At the DFT-HSE06 level, Co$_4$Ti$_3$Fe intermetallic (Im$\bar{3}$m, #229) shows a calculated band gap of 0.00 eV.